Simulation summary

Q: What does HSE06 give for tetragonal ZnAgSr2(110) surface (P4/mmm) (slab thickness = 10.9 Å)?
A: The WF is 2.72 eV.

Task: estimate the r2SCAN+rVV10 result for the (100) surface of Co2Cu5 (C2/m) (8.2 Å film).
Answer: γ_surf 2.28 J/m^2

Task: estimate the HISS result for rhombohedral MoBaF6(11-20) surface (R-3m) (slab thickness = 3.7 Å).
Answer: CBM depth below vacuum 3.94 eV

Task: estimate the PBEsol result for a neutral Ta-on-W antisite (TaW) in tetragonal MoWTaSi6 (I4mm) (36-atom simulation cell, with respect to the elemental phases).
Answer: E_f -0.19 eV

Task: estimate the PBEsol result for a (100) film of NbRh5 (about 8 Å thick, with Mo for the outermost Nb).
Answer: nearest-neighbor distance averaged over all atoms 2.580 Å, vertical distance between the top and bottom atoms 5.664 Å and distance from a substituted site to the nearest host atom in the film 2.531 Å

Task: estimate the DD-RSH-CAM result for the neutral S vacancy (VS) (next to 4 Cd) in orthorhombic Cd3MgS2Se2 (Amm2) (calculated in a cell of 32 atoms).
Answer: calculated maximum gap around the Fermi energy 2.696 eV and calculated ε(lowest unoccupied) − ε(highest occupied) 2.696 eV

Task: estimate the r2SCAN result for monoclinic Pd2La2Mg3 (C2/m).
Answer: average DOS within approximately ±0.2 eV of the Fermi level 0.601 states/eV per atom

Task: estimate the PBEsol+SOC result for the (100) surface of VCoPtPd (I-4m2) (3.7 Å film) (remark: doubtful: the run may have ended in a false, metastable or unconverged electronic or spin state).
Answer: average DOS within approximately ±0.2 eV of the Fermi level 1.408 states/eV per atom and largest on-site spin moment 0.002 Bohr magnetons

Q: What does HSE06 give for Zn substituting for Al (ZnAl) in hexagonal AlAgZr (P63/mmc) (1 out of 12)?
A: The ΔE_sub is 0.50 eV.

Task: estimate the r2SCAN result for monoclinic Ga2Ag3Sr (C2/m).
Answer: average DOS within approximately ±0.4 eV of the Fermi level 0.423 states/eV per atom

Q: What does r2SCAN+SOC give for monoclinic Al4Pt2Ir (C2/m)?
A: The volume is 15.1 Å^3/atom.

Task: estimate the PBEsol result for NaGaO2 (I-42d).
Answer: heat of formation -1.93 eV per atom

Q: What does rev-vdW-DF2 give for a sheet of monoclinic InLuI6 (C2) (2 monolayers)?
A: The ionization potential is 6.46 eV.

Q: What does MACE-MPA-0 (machine-learned potential) give for Mn3Ir2Pt10Ga (P4mm) (middle pair)?
A: The pair interaction energy (negative = attractive) is 0.046 eV.

Q: What does LDA give for a sheet of monoclinic SnGeBi4Te8 (P2/m) (2 monolayers)?
A: The calculated smallest direct gap is 0.599 eV.

Task: estimate the PBEsol result for Na substituting for In (NaIn) (11-fold site) in trigonal In3Ni2 (P-3m1) (1 out of 27).
Answer: ΔE_sub 1.13 eV

Q: What does rVV10 give for Se substituting for As in In4AlP3As2 (Cm) (1 in 6) (remark: doubtful: it includes the strain energy of another functional's geometry)?
A: The ΔE_sub is 0.01 eV.

Q: What does LDA give for Cr substituting for In (CrIn) in cubic indium nitride (1 out of 16) (remark: doubtful: the moment doesn't fit the electron count, so bands are partly filled on this k-mesh)?
A: The total magnetic moment per cell is 2.037 Bohr magnetons and the largest on-site spin moment is 1.863 Bohr magnetons.

Task: estimate the PBEsol result for orthorhombic Cu3Ba2O5(100) surface (Cmmm) (slab thickness = 5.9 Å).
Answer: average DOS within approximately ±0.2 eV of the Fermi level 0.367 states/eV per atom

Q: What does LDA give for Al substituting for Zn (AlZn) in cubic ZnNi3C (Pm-3m) (1 out of 8) (remark: doubtful: it includes the strain energy of another functional's geometry)?
A: The ΔE_sub is -0.90 eV.

Q: What does PBEsol give for a neutral Cu interstitial in PbCdSn2Se4 (P-1) (32-atom cell, from the pure elements)?
A: The E_f is 1.16 eV.

Q: What does HISS+SOC give for trigonal WAlLaO6(11-20) surface (P312) (slab thickness = 10.1 Å) (remark: doubtful: it includes the strain energy of another functional's geometry)?
A: The γ_surf is 1.17 J/m^2.

Task: estimate the PBEsol result for tetragonal In2NiCo5 (I4/mmm).
Answer: calculated band-gap energy 0.00 eV

Q: What does HSE06 give for cubic Mg4P6N12S (I-43m)?
A: The calculated maximum gap around the Fermi energy is 6.366 eV and the calculated ε(lowest unoccupied) − ε(highest occupied) is 6.366 eV.